compound  space group  case  functional  remark  result
reaction Mo((CH3)3CN)2(C2H5)Cl* + H* → Mo((CH3)3CN)2Cl* + C2H6* on Mo(110)  -  -  harmonic transition-state theory on optB88-vdW//rev-vdW-DF2  the same calculation in rev-vdW-DF2 missed its lab check on barriers; the barrier may be far too high, as the path may not begin at the reactant's lowest pose  log₁₀(k_−1/s⁻¹), reverse step, per site with θ = 1 for each reacting adsorbate, T = 300 °C 3.5
polar orthorhombic (Pca21) HfO2 with Ce on 18.8% of the cation sites  -  stress-free, one quasi-random Hf26Ce6O64 cell, uniform polarization reversal with oxygen crossing the cation planes, through Pbcm  r2SCAN+rVV10  this method missed its lab check; real films switch at far lower fields  forward intrinsic coercive field (maximum-slope estimate from the switching path) 15.2 MV/cm; backward-switching intrinsic Ec, from the steepest gradient of the energy–polarization path 14.6 MV/cm
Ge(100)-(2×1):H with one H per dimer atom  -  SiH4 adsorbed, lateral cell area: 1.28 nm²  r2SCAN+rVV10  not checked against measurements  molecular adsorption energy (negative if bound) -0.21 eV
low quartz (SiO₂)  -  substitutional Zr on the Si site (Zr_Si)  DD-RSH-CAM  less sure for a partly filled d or f shell; the carriers may be the host's own; a charge may not be stable; the host's gap may be too wide  E(+2/+1) - E_VBM 1.78 eV; E_CBM - E(+2/+1) 9.14 eV
single Cu adatom on a single pseudomorphic layer of Ir on Ru(0001)  -  -  transition-state theory on RPBE with r2SCAN+rVV10's prefactor  not checked against measurements; the added element's arrangement is assumed  hopping rate per path in the easiest direction at 25 °C 2.8e+10 s⁻¹; hopping rate per path in the easiest direction at 100 °C 6.6e+10 s⁻¹
amorphous oxide of In and Zn in the atomic ratio 1:1  -  O atom (bonded to 3 In and 1 Zn; to 4 In and 1 Zn without the defect; 3.10 Å from the defect) at an O vacancy (charge +2; the missing O was bonded to 4 In; nearest metals In at 1.8 Å, In at 2.3 Å, In at 2.7 Å, In at 2.7 Å and In at 3.4 Å)  r²SCAN  not checked against measurements; a learned potential made the glass; the structure isn't a minimum in HSE06; includes a lasting rearrangement of the glass; without the cell's charged background, about 0.2 eV higher per unit of positive charge; with the core hole its sign may differ  O 1s XPS binding energy shift (initial-state approximation) referenced to the mean of all O sites in the defect-free film 0.21 eV; initial-state ΔBE(O 1s) vs. the same atom without the defect -0.10 eV
Pbcn HfO₂ (100) slab in vacuum (5 cation layers)  -  Miller indices referred to a 4.9 × 5.7 × 5.2 Å cell, clean surface  HSE06 on r2SCAN+rVV10 geometries  not checked against measurements; the k-mesh can miss a band edge  bulk-referenced electron affinity (average of the two surfaces) 2.40 eV
amorphous InGaZnO₄ with a low mass density of 4.75 g cm⁻³  -  Zn atom (neighbours O at 1.96, 1.96 and 2.15 Å; H at 1.73 Å; nearest metal Zn at 2.63 Å; 1.73 Å from the defect) at an O vacancy holding one H (charge +1; as H on metal; the missing O was bonded to 2 In and 1 Ga; nearest metals Ga at 1.9 Å, In at 2.4 Å, In at 2.9 Å, Zn at 3.3 Å and Zn at 4.0 Å)  r2SCAN ΔSCF  not checked against measurements; a learned potential made the glass; without the cell's charged background, about 0.2 eV higher per unit of positive charge  Zn 2p binding energy relative to the average for zinc in the defect-free film 0.60 eV
bare W(110)  -  reaction Mo(NtBu)2(NMe2)2 → Mo(NtBu)2(NMe2)* + NMe2* (Mo(NtBu)2(NMe2)2 = bis(tert-butylimido)bis(dimethylamido)molybdenum) at a full inhibitor layer of ethanol (bound by EtOH → C2H5O* + ½ H2; 6.7 per nm²), 1.48 nm² cell, gas at 10 Pa  transition-state theory on rev-vdW-DF2//r2SCAN+rVV10  not checked against measurements; a higher saddle may lie on the way; an unconfirmed saddle; the inhibitors move aside, over an unknown barrier; with estimated vibrations  log10[k(250 °C)/s⁻¹] for the adsorbed precursor state reacting -31.4
H-terminated Si(110) (except at the reaction site)  -  reaction SiH2CH3* + H* → SiH2* + CH4(g) (elimination from an adsorbed fragment; the group's CH3 leaves with the other site's H) at two bonded surface atoms (Ge-SiH2CH3 and Ge-H), periodic cell with a 1.25 nm² cross section  r2SCAN+rVV10  its k-points omit Γ, so the gap may be too wide; the path's product lies well above the lowest  vacuum-referenced highest occupied level of the reacted slab once any volatile product has desorbed -4.91 eV; energy of the slab's lowest unoccupied state relative to the vacuum level after reaction and removal of any gas-phase product -3.97 eV
thermal atomic layer deposition of RhSi on Si-terminated MnP-type RhSi(011) (b < a < c) using Rh(acac)3 followed by SiH₃CH₃  -  doses: 10 Pa for 2 s then 100 Pa for 10 s, with 5 s purges, acac: acetylacetonate  a mean-field microkinetic model on RPBE//rev-vdW-DF2 (worse than guessing on published processes)  this model missed its lab check; growth from the precursor alone may be false; the model has no sink for the precursor's carbon, so any that stays limits growth; no growth of RhSi, with solid C favoured; that may be false, as this functional puts deposition too far uphill  net growth per cycle (GPC) of Rh at 200 °C 0.00 atoms/nm²; net growth per cycle (GPC) of Si at 200 °C 0.00 atoms/nm²
aqueous cleavage of the Si-O bond of Si(OSiH3)(OH)2-OSiH3 (a cluster model of SiO2) by water (helped by acetic acid)  -  1 M etchant, 3 more waters treated explicitly, associative channel  ωB97M-V/SMD//B3LYP-D4  this method missed its lab check  ΔG(separated reactants → reactant complex) at 25 °C 13.9 kJ mol⁻¹; ΔG of TS1 for Si-O bond formation at 25 °C with respect to the separate reactants 59.2 kJ mol⁻¹; free energy of intermediate 1 (adduct) at 25 °C with respect to the separated reactants 49.6 kJ mol⁻¹; Gibbs free energy of the second intermediate (adduct) relative to the separated reactants at 25 °C 79.7 kJ mol⁻¹; Int3 adduct free energy vs. free reactants (25 °C) 75.5 kJ mol⁻¹; ΔG(separated reactants → product complex) at 25 °C 31.4 kJ mol⁻¹
Si-I  -  substitutional Nb atom (Nb_Si), charge 0, spin 1/2, about D2d symmetry, nucleus: Si with 4 Si at 2.34 to 2.36 Å, 3.88 Å from the atom with the most spin, mean of 8 alike  HSE06  the isotropic part lacks core polarization  weakest principal silicon-29 hyperfine coupling -24.6 MHz; median-magnitude eigenvalue of A(²⁹Si) -24.6 MHz; ²⁹Si HF tensor principal value Aii (largest in magnitude) -28.1 MHz
initially bare MgO(100), after replacing 2.8 O per nm² by 2 Br each  -  reaction O(surface) + 2 HBr(g) → 2 Br(surface) + H2O(g), lateral cell area of 1.41 nm²  RPBE//r2SCAN+rVV10  not checked against measurements; a rebuilt layer, which a real surface needn't reach  integral reaction energy at this coverage, averaged from zero coverage -0.53 eV; ΔEr averaged over the coverage interval starting at 0.7 nm⁻² and ending at this coverage -0.56 eV
reaction between surface-bound Al(CH₃) and H that leaves Al and CH₄ adsorbed on the (111) plane of rhodium  -  -  rev-vdW-DF2  -  Al–C distance in the transition state, breaking bond 2.15 Å; TS C···H distance (bond formation) 1.46 Å; ν_imag of the transition state (magnitude, slab frozen) 1224 cm^-1; net Bader charge of the adsorbate at the transition state 1.37 e; ΔE_ZPE‡ for the forward reaction -0.02 eV
fluorite-type CoSi₂  Fm3̄m  substitutional C on the Si site (C_Si)  PBEsol  not checked against measurements  P_min, lowest principal value of the elastic dipole tensor Pij (P > 0 for expansion) -13.1 eV; intermediate eigenvalue of the elastic dipole tensor (positive for lattice expansion) -13.1 eV; largest eigenvalue of the defect force-dipole tensor (positive when the defect expands the lattice) 2.2 eV
zincite (ZnO)  -  substitutional Sn on the Zn site (Sn_Zn), q = +2, without phonon-carrier scattering, orientational average  r2SCAN + T-matrix and Boltzmann transport  this method missed its lab check on dopants that give free carriers; the defect's scattering is probably a little low; the change in the bonds probably reaches beyond the atoms calculated  300 K lattice thermal conductivity at a defect density of 1E17 cm-3 48.1 W/(m·K); phononic thermal conductivity at 300 K with 1 × 10¹⁸ defects per cubic centimeter 47.7 W/(m·K); lattice heat conductivity for 1 × 10¹⁹ defects per cubic centimeter at 300 K 45.1 W/(m·K); phonon thermal conductivity at 300 K and a defect density of 1 × 10²⁰ cm⁻³ 32.7 W/(m·K); κ_lat(300 K) at a defect concentration of 1×10²¹ cm⁻³ 13.7 W/(m·K)
amorphous oxide of In and Ga in the atomic ratio 1:1  -  O atom (bonded to 3 Ga at 1.84 to 2.00 Å), quenched structure 4, no defects  HSE06 on r2SCAN geometries  such values missed their lab check; a learned potential made the glass  C_Q (e²qQ/h) of ¹⁷O 4.22 MHz
tetragonal (P42/nmc) HfO2 with Al on 12.5% of the cation sites and compensating vacancies on 3.12% of the O sites, with the dopants filling adjacent cation planes in turn, normal to the polar phase's a axis  -  unstrained Hf₂₈Al₄O₆₂ supercell  PBEsol  not checked against measurements; the tetragonal cell is distorted, and is tetragonal only on average; the cell is held, and may deform if free  direction-averaged optical permittivity 4.90
Cu(111) + 4.6 I/nm² (adsorbed on the bare surface)  -  lateral cell area of 0.66 nm²  r2SCAN+rVV10  this method missed its lab check on level shifts  electron work function 4.70 eV; work-function difference, modified minus unmodified surface -0.25 eV
Al₂O₃(0001) (α phase, clean surface)  -  surface Al atom (bonded to 3 O, and to I of the adsorbate; 0.3 Å above the adsorbate-free surface's top heavy atom) beside intact adsorbed SiH2I2, adsorbed at a surface density of 0.73 × 10¹⁴ per cm²  HSE06 ΔSCF on r2SCAN+rVV10 geometries  its lab check passed, but had no case like this; at best metastable, as a reacted form is lower  binding energy offset of the aluminum 2p3/2 photoemission peak from the substrate's own peak 0.23 eV
scandium vacancy on the aluminum/scandium-terminated (100) face of L1_2-ordered Al₃Sc  -  unreconstructed surface, lowest-energy termination  RPBE + transition-state theory with r2SCAN vibrations  the same calculation in r2SCAN missed its lab check on pure metals' adatoms  log10 of the defect diffusion coefficient in cm²/s at 300 °C -18.8; log₁₀ δD (surface mass transport, cm³/s, 100 °C, stoichiometric) -42.9; log₁₀ δD (surface mass transport, cm³/s, 300 °C, stoichiometric) -30.4; log₁₀ δD (surface mass transport, cm³/s, 400 °C, stoichiometric) -27.0
clean NiSi(010) (Pnma setting, b the shortest axis)  -  surface Ni atom (bonded to H and 4 Si; 0.1 Å above the adsorbate-free surface's top heavy atom) beside intact adsorbed SiH3Cl, adsorbed at a surface density of 0.89 × 10¹⁴ per cm²  r2SCAN ΔSCF on r2SCAN+rVV10 geometries  its lab check passed, but had no case like this; the thin slab distorts; the surface is metastable, as it has a lower form; partly dissociated, with a bond stretched by over 18%; at best metastable, as a reacted form is lower  binding energy offset of the nickel 2p3/2 photoemission peak from the substrate's own peak -0.82 eV; initial-state contribution to the substrate-referenced nickel 2p3/2 binding-energy shift -0.79 eV; Ni 2p3/2 core-level shift from the substrate line (final-state part only) -0.03 eV
Si₃N₄/Si(001)  -  Si atom (bonded to 4 N at 1.70 to 1.78 Å; 3.1 Å from the defect's centre; 1.6 Å into the amorphous Si3N4 from the interface) at interstitial H (charge +1; 1.5 Å into the amorphous Si3N4 from the interface) in a stack  r2SCAN ΔSCF on HSE06 geometries  atoms' shifts narrowly missed their lab check; one small model of the interface; the frozen core made Si's shifts 12% too large in test molecules  Si 2p core-level shift (CLS) referenced to the same atom in the defect-free cell 0.39 eV
Ir  Fm3̄m  free-standing (100) nanofilm (thickness 0.77 nm), slab of 4 atomic layers, ordered N adlayer (6.7 atoms/nm²) on the top surface, 300 K, transport along [011]  RPBE on rescaled r2SCAN geometries  not checked against measurements  ballistic electrical conductance per unit width with a rigid -0.2 eV shift of the Fermi level 13.6 G₀/nm; ballistic electrical conductance per unit width with a rigid -0.1 eV shift of the Fermi level 13.5 G₀/nm; ballistic electrical conductance per unit width with a rigid +0.1 eV shift of the Fermi level 12.0 G₀/nm; ballistic electrical conductance per unit width with a rigid +0.2 eV shift of the Fermi level 13.6 G₀/nm
the reaction Al(CH3)I2* → AlI2* + CH3* on Al-terminated θ-CuAl2(001)  -  -  r2SCAN+rVV10//rev-vdW-DF2  this method puts whole depositions too far uphill  reaction energy relative to isolated adsorbed species, without coadsorbate interactions 0.12 eV
wurtzite Al₀.₆₇Sc₀.₃₃N co-doped with Si on 2.08% of cation sites and C on 2.08% of anion sites  -  zero pressure, one Al₃₁Sc₁₆SiCN₄₇ SQS, single-domain state  LDA  the same calculation in r2SCAN+rVV10 missed its lab check  d33 32.4 pm/V; d31 -11.5 pm/V; d15 -2.5 pm/V; d33,f piezo coefficient of a clamped thin film (c-axis direction) 15.34 pm/V
SiH(NMe2)3 adsorbed on bare Ni(111)  -  coverage 1.20 per nm², intact  r2SCAN+rVV10  at best metastable, as a reacted form is lower in r2SCAN+rVV10  substrate deformation energy E_def,sub 0.04 eV; adsorbate preparation energy 0.22 eV; interaction energy between the deformed adsorbate and the deformed surface -1.63 eV; nonlocal dispersion component of E_ads -0.77 eV
gas-phase reaction AsCl3 + NH3 → AsCl2(NH2) + HCl  -  -  ωB97M-V//PBE0-D3(BJ)  not checked against measurements; the barrier from the reactants' complex may be much higher  enthalpy of activation, ΔH‡, at T = 298 K for a single step, with separated reactants as the zero of enthalpy 33.4 kJ mol⁻¹; single-step Gibbs energy of the transition state relative to separated reactants at 298 K and 1 bar 75 kJ mol⁻¹; single-step Gibbs energy of the transition state relative to separated reactants at 500 K and 1 bar 104 kJ mol⁻¹; single-step Gibbs energy of the transition state relative to separated reactants at 700 K and 1 bar 133 kJ mol⁻¹
gas-phase reaction GaF3(OH2) → GaF3 + H2O  -  -  a collision-limit estimate on ωB97M(2)//PBE0-D3(BJ)  not checked against measurements  log10 of an upper bound on the high-pressure rate constant in s⁻¹ at 200 °C 5.3; log10 of an upper bound on the high-pressure rate constant in s⁻¹ at 300 °C 7.2; log10 of an upper bound on the high-pressure rate constant in s⁻¹ at 400 °C 8.5
aqueous-phase Si–H scission by HF₂⁻ in the SiH(SiH₃)₂-H cluster model of Si  -  1 M etchant, 3 more waters treated explicitly, associative channel  r2SCAN-D4/SMD//B3LYP-D4  this method missed its lab check; the change with temperature is unreliable  log10 of the Eyring rate constant per bond (s⁻¹) at 80 °C and 1 M etchant 1.5
freestanding (100)-oriented rutile SnO₂ (P42/mnm) film 5 cation layers thick  -  nothing adsorbed on either face  one-shot HSE06 on r2SCAN+rVV10 orbitals and geometries  not checked against measurements; a one-shot gap may be too wide; the k-mesh can miss a band edge  E_vac − E_CBM averaged over both faces 6.09 eV; computed band-gap energy (counting any surface states) 3.06 eV